Calculated properties

According to r2SCAN on HSE06 geometries, Y on Hf's site in HfO2 (Pca21) (charge +1, spin 1, about C1 symmetry, nucleus: O with 3 Hf at 2.06 to 2.30 Å and 1 O at 2.32 Å, 2.81 Å from the atom with the most spin) (remark: a lower, rearranged state exists; the defect's images may have set the spin's place; the electron may be partly the host's own) has a quadrupole coupling eQVzz/h of ¹⁷O of -5.76 MHz and a net spin on the atom (in its Voronoi cell) of 0.361 electrons.

At the DFT-r2SCAN level, a free-standing 0.73 nm thick (100) film of PtAl (P213) (6 atomic layers, both faces Al/Pt-terminated and cut 0.92 Å above the next Al/Pt layer, with 4.2 Cl atoms/nm² adsorbed in an ordered layer on the top face) shows a density of states at the Fermi level (per atom of the conductor) of 0.240 states/(eV atom).

At the rev-vdW-DF2 level, an ordered monolayer of the alcohol C10H5F17O (R-OH → RO* + ½ H2, R = 1H,1H,2H,2H-perfluorodecyl) on pristine Mo(110) (Γ = 2.86 molecules nm⁻², 1/cell) (remark: this kind of calculation missed its lab check; such changes were mostly too negative) shows a change in work function on coating of -0.68 eV.

According to DFT-r2SCAN, a Ga dangling bond (backed by three N) with added SH near the interface of SiO2 on the polar faces of Al0.25Ga0.75N (0.6 Å into the Al0.25Ga0.75N from interface 1, the metal face, (0001), of Al0.25Ga0.75N against SiO2) (remark: one site in one model; the passivant also bonds to other atoms; its depth differs with its charge; this method missed its lab check) has a S-H bond length (charge state 0) of 1.361 Å, a harmonic S-H stretch wavenumber (charge state 0) of 2412 cm-1, an anharmonic S-H stretch wavenumber (charge state 0) of 2228 cm-1, a harmonic S-D stretch wavenumber (charge state 0) of 1732 cm-1 and an anharmonic S-D stretch wavenumber (charge state 0) of 1639 cm-1.